Compound & Case & Functional & Remark & Result \\
\hline
an adlayer of Cp on N-terminated ε-TaN(10-11) & 1.96 nm² cell & r²SCAN+rVV10//rev-vdW-DF2 & not checked against measurements; a forced packing, past saturation & adsorbate formation energy averaged over the layer, 4.1 nm⁻², with chemical potentials set by CH$_{4}$(g) and H$_{2}$(g) 5.13 eV \\
overlayer of H atoms on the mixed Si/Ti termination of C54-type TiSi$_{2}$(131) (axes chosen so that a < b < c) & cell cross-section 1.11 nm^2 & rev-vdW-DF2 & not checked against measurements; the surface itself rearranges & average formation energy per adsorbate with respect to H$_{2}$ gas, 21.7 adsorbates/nm² -0.10 eV; average formation energy per adsorbate with respect to H$_{2}$ gas, 23.5 adsorbates/nm² -0.06 eV \\
Si-terminated ZrSi$_{2}$(021) surface with an adsorbed layer of atomic zirconium (lattice constants c < a < b) & cell cross-section 0.92 nm^2 & RPBE//rev-vdW-DF2 & not checked against measurements; lies above a mixture of thinner and denser layers in rev-vdW-DF2 & average formation energy per adsorbate at a coverage of 3.3 nm⁻², relative to bulk Zr -0.14 eV; average formation energy per adsorbate at a coverage of 5.5 nm⁻², relative to bulk Zr -0.10 eV; average formation energy per adsorbate at a coverage of 6.6 nm⁻², relative to bulk Zr -0.13 eV; average formation energy per adsorbate at a coverage of 8.7 nm⁻², relative to bulk Zr -0.20 eV; average formation energy per adsorbate at a coverage of 10.9 nm⁻², relative to bulk Zr -0.13 eV \\
adlayer of IrCp on Al/Ir-terminated IrAl(110) & cell cross-section 1.79 nm^2 & rev-vdW-DF2 & not checked against measurements & adsorbate formation energy averaged over the layer, 3.9 nm⁻², with chemical potentials set by Ir(s), CH$_{4}$(g) and H$_{2}$(g) 5.69 eV; adsorbate formation energy averaged over the layer, 4.5 nm⁻², with chemical potentials set by Ir(s), CH$_{4}$(g) and H$_{2}$(g) 5.99 eV; adsorbate formation energy averaged over the layer, 5.0 nm⁻², with chemical potentials set by Ir(s), CH$_{4}$(g) and H$_{2}$(g) 6.30 eV; adsorbate formation energy averaged over the layer, 5.6 nm⁻², with chemical potentials set by Ir(s), CH$_{4}$(g) and H$_{2}$(g) 6.53 eV \\
adsorbate layer of OH on RuAl(100) with Al termination & cell cross-section 1.07 nm^2 & r²SCAN+rVV10//rev-vdW-DF2 & not checked against measurements & adsorbate formation energy averaged over the layer, 0.9 nm⁻², with chemical potentials set by H$_{2}$O(g) and H$_{2}$(g) -1.34 eV; adsorbate formation energy averaged over the layer, 3.7 nm⁻², with chemical potentials set by H$_{2}$O(g) and H$_{2}$(g) -1.56 eV; adsorbate formation energy averaged over the layer, 5.6 nm⁻², with chemical potentials set by H$_{2}$O(g) and H$_{2}$(g) -1.54 eV; adsorbate formation energy averaged over the layer, 7.4 nm⁻², with chemical potentials set by H$_{2}$O(g) and H$_{2}$(g) -1.44 eV; adsorbate formation energy averaged over the layer, 14.9 nm⁻², with chemical potentials set by H$_{2}$O(g) and H$_{2}$(g) -1.23 eV \\
H adlayer on the Ru(10-11) surface & cell cross-section 0.93 nm^2 & optB88-vdW//rev-vdW-DF2 & - & average formation energy per adsorbate with respect to H$_{2}$ gas, 17.3 adsorbates/nm² -0.44 eV; average formation energy per adsorbate with respect to H$_{2}$ gas, 22.7 adsorbates/nm² -0.36 eV; average formation energy per adsorbate with respect to H$_{2}$ gas, 23.8 adsorbates/nm² -0.34 eV \\
adsorbate layer of CH$_{3}$C on CoSi$_{2}$(111) with Si termination & cell cross-section 1.12 nm^2 & rev-vdW-DF2 & not checked against measurements & adsorbate formation energy averaged over the layer, 0.9 nm⁻², with chemical potentials set by CH$_{4}$(g) and H$_{2}$(g) 2.39 eV \\
B adlayer on the Ni(111) surface & cell cross-section 0.85 nm^2 & rev-vdW-DF2 & not checked against measurements; the surface itself rearranges & adsorbate formation energy averaged over the layer, 7.1 nm⁻², with chemical potentials set by BH$_{3}$(g) and H$_{2}$(g) -1.42 eV \\
CHC overlayer on the Si-terminated (011) face of IrSi (b < a < c axis setting) & cell cross-section 1.57 nm^2 & optB88-vdW//rev-vdW-DF2 & not checked against measurements; lies above a mixture of thinner and denser layers in rev-vdW-DF2 & adsorbate formation energy averaged over the layer, 8.9 nm⁻², with chemical potentials set by CH$_{4}$(g) and H$_{2}$(g) 3.69 eV \\
adlayer of MoCp on Mo(111) & cell cross-section 1.2 nm^2 & rev-vdW-DF2 & not checked against measurements; a forced packing, past saturation & adsorbate formation energy averaged over the layer, 4.2 nm⁻², with chemical potentials set by Mo(s), CH$_{4}$(g) and H$_{2}$(g) 4.38 eV; adsorbate formation energy averaged over the layer, 5.8 nm⁻², with chemical potentials set by Mo(s), CH$_{4}$(g) and H$_{2}$(g) 5.33 eV \\
an adlayer of CoCp on Al/Co-terminated CoAl(110) & 1.6 nm² cell & RPBE//rev-vdW-DF2 & not checked against measurements; the program warned about an electronic state & adsorbate formation energy averaged over the layer, 1.3 nm⁻², with chemical potentials set by Co(s), CH$_{4}$(g) and H$_{2}$(g) 6.04 eV; adsorbate formation energy averaged over the layer, 4.4 nm⁻², with chemical potentials set by Co(s), CH$_{4}$(g) and H$_{2}$(g) 7.26 eV \\
an adlayer of atomic Si on Rh(111) & 1.01 nm² cell & r²SCAN+rVV10//rev-vdW-DF2 & the slab's lower magnetic state isn't used & adsorbate formation energy averaged over the layer, 1.0 nm⁻², with chemical potentials set by SiH$_{4}$(g) and H$_{2}$(g) -1.54 eV; adsorbate formation energy averaged over the layer, 4.0 nm⁻², with chemical potentials set by SiH$_{4}$(g) and H$_{2}$(g) -1.48 eV; adsorbate formation energy averaged over the layer, 6.0 nm⁻², with chemical potentials set by SiH$_{4}$(g) and H$_{2}$(g) -1.45 eV; adsorbate formation energy averaged over the layer, 7.9 nm⁻², with chemical potentials set by SiH$_{4}$(g) and H$_{2}$(g) -1.41 eV; adsorbate formation energy averaged over the layer, 9.9 nm⁻², with chemical potentials set by SiH$_{4}$(g) and H$_{2}$(g) -1.35 eV; adsorbate formation energy averaged over the layer, 11.9 nm⁻², with chemical potentials set by SiH$_{4}$(g) and H$_{2}$(g) -1.22 eV \\
Cl* adlayer on a tetragonal MoSi$_{2}$(110) slab (Mo/Si termination) & cell cross-section 1.25 nm^2 & rev-vdW-DF2 & not checked against measurements & average formation energy per adsorbate with respect to Cl$_{2}$ gas, 10.4 adsorbates/nm² -1.71 eV; average formation energy per adsorbate with respect to Cl$_{2}$ gas, 11.2 adsorbates/nm² -1.58 eV \\
an adlayer of CHC on Ni-terminated δ-Ni2Si(100) (axes b < a < c) & 1.05 nm² cell & RPBE//rev-vdW-DF2 & not checked against measurements; the surface itself rearranges; at best metastable in rev-vdW-DF2 & adsorbate formation energy averaged over the layer, 11.5 nm⁻², with chemical potentials set by CH$_{4}$(g) and H$_{2}$(g) 4.87 eV \\
surface-bound HCOO on the (110) facet of tungsten & cell cross-section 1.14 nm^2 & rev-vdW-DF2 & - & mean formation energy per adsorbate at 0.9 per nm², referenced to H$_{2}$O(g), CH$_{4}$(g) and H$_{2}$(g) -0.20 eV; mean formation energy per adsorbate at 7.0 per nm², referenced to H$_{2}$O(g), CH$_{4}$(g) and H$_{2}$(g) -0.27 eV; mean formation energy per adsorbate at 7.9 per nm², referenced to H$_{2}$O(g), CH$_{4}$(g) and H$_{2}$(g) 0.03 eV; mean formation energy per adsorbate at 8.8 per nm², referenced to H$_{2}$O(g), CH$_{4}$(g) and H$_{2}$(g) 0.29 eV \\
adsorbate layer of CHC on Mo$_{5}$Si$_{3}$(110) with Si termination & cell cross-section 1.01 nm^2 & r²SCAN+rVV10//rev-vdW-DF2 & not checked against measurements; the surface itself rearranges; lies above a mixture of thinner and denser layers in rev-vdW-DF2 & adsorbate formation energy averaged over the layer, 6.0 nm⁻², with chemical potentials set by CH$_{4}$(g) and H$_{2}$(g) 3.69 eV \\
F-covered NiSi(111) surface with Ni/Si termination (atomic F adlayer) & cell cross-section 1.16 nm^2 & r²SCAN+rVV10//rev-vdW-DF2 & not checked against measurements & average formation energy per adsorbate with respect to F$_{2}$ gas, 0.9 adsorbates/nm² -4.77 eV; average formation energy per adsorbate with respect to F$_{2}$ gas, 2.6 adsorbates/nm² -4.77 eV; average formation energy per adsorbate with respect to F$_{2}$ gas, 5.2 adsorbates/nm² -4.55 eV; average formation energy per adsorbate with respect to F$_{2}$ gas, 7.8 adsorbates/nm² -4.36 eV; average formation energy per adsorbate with respect to F$_{2}$ gas, 10.4 adsorbates/nm² -4.15 eV \\
Cp-covered Al$_{3}$Ta(110) surface terminated by Al & cell cross-section 1.86 nm^2 & r²SCAN+rVV10//rev-vdW-DF2 & not checked against measurements & adsorbate formation energy averaged over the layer, 0.5 nm⁻², with chemical potentials set by CH$_{4}$(g) and H$_{2}$(g) 5.67 eV; adsorbate formation energy averaged over the layer, 1.1 nm⁻², with chemical potentials set by CH$_{4}$(g) and H$_{2}$(g) 5.69 eV; adsorbate formation energy averaged over the layer, 1.6 nm⁻², with chemical potentials set by CH$_{4}$(g) and H$_{2}$(g) 5.73 eV; adsorbate formation energy averaged over the layer, 2.2 nm⁻², with chemical potentials set by CH$_{4}$(g) and H$_{2}$(g) 5.75 eV; adsorbate formation energy averaged over the layer, 2.7 nm⁻², with chemical potentials set by CH$_{4}$(g) and H$_{2}$(g) 5.91 eV; adsorbate formation energy averaged over the layer, 3.2 nm⁻², with chemical potentials set by CH$_{4}$(g) and H$_{2}$(g) 5.98 eV \\
adlayer of CuCp on Cu(111) & cell cross-section 0.9 nm^2 & optB88-vdW//rev-vdW-DF2 & not checked against measurements; lies above a mixture of thinner and denser layers in rev-vdW-DF2 & adsorbate formation energy averaged over the layer, 2.2 nm⁻², with chemical potentials set by Cu(s), CH$_{4}$(g) and H$_{2}$(g) 5.68 eV \\
CHC* adlayer on Sc–Si-terminated ScSi(010) (axis lengths c < a < b) & cell cross-section 1.16 nm^2 & optB88-vdW//rev-vdW-DF2 & not checked against measurements & adsorbate formation energy averaged over the layer, 6.9 nm⁻², with chemical potentials set by CH$_{4}$(g) and H$_{2}$(g) 3.25 eV \\
N adlayer on the Ir(211) surface & cell cross-section 1.09 nm^2 & rev-vdW-DF2 & - & average formation energy per adsorbate with respect to N$_{2}$ gas, 0.9 adsorbates/nm² -0.64 eV; average formation energy per adsorbate with respect to N$_{2}$ gas, 3.7 adsorbates/nm² -0.40 eV; average formation energy per adsorbate with respect to N$_{2}$ gas, 5.5 adsorbates/nm² -0.21 eV; average formation energy per adsorbate with respect to N$_{2}$ gas, 7.3 adsorbates/nm² -0.04 eV; average formation energy per adsorbate with respect to N$_{2}$ gas, 9.1 adsorbates/nm² 0.08 eV \\
adsorbate layer of CH$_{3}$O on TaSi$_{2}$(10-12) with Si termination & cell cross-section 1.53 nm^2 & RPBE//rev-vdW-DF2 & not checked against measurements; the surface itself rearranges; may be far too high, as forms that rebuild the surface were set aside & mean formation energy per adsorbate at 11.8 per nm², referenced to CH$_{4}$(g), H$_{2}$O(g) and H$_{2}$(g) 1.49 eV; mean formation energy per adsorbate at 13.1 per nm², referenced to CH$_{4}$(g), H$_{2}$O(g) and H$_{2}$(g) 1.75 eV; mean formation energy per adsorbate at 13.8 per nm², referenced to CH$_{4}$(g), H$_{2}$O(g) and H$_{2}$(g) 2.06 eV \\
adlayer of HfCp on Si-terminated HfSi(210) (axes b < c < a) & cell cross-section 1.07 nm^2 & rev-vdW-DF2 & not checked against measurements; a forced packing, past saturation & adsorbate formation energy averaged over the layer, 5.6 nm⁻², with chemical potentials set by Hf(s), CH$_{4}$(g) and H$_{2}$(g) 5.34 eV \\
(112) facet of tetragonal WSi$_{2}$, Si-terminated, with adsorbed NH$_{2}$ & cell cross-section 1.24 nm^2 & r²SCAN+rVV10//rev-vdW-DF2 & not checked against measurements; the surface itself rearranges; may be far too high, as forms that rebuild the surface were set aside & adsorbate formation energy averaged over the layer, 16.9 nm⁻², with chemical potentials set by NH$_{3}$(g) and H$_{2}$(g) -0.23 eV \\